Computed values

## AuKRb2O2 (space group Pnnm)
r2SCAN+rVV10 results
calculated Eg^dir: 2.26 eV
calculated energy gap including spin-orbit interaction: 2.09 eV

## AlZn3Y (space group I4mm)
DFT (r2SCAN) results
reflectance at 450 nm: 51 %
reflectance at 550 nm: 49 %
reflectance at 633 nm: 48 %
reflectance at 650 nm: 48 %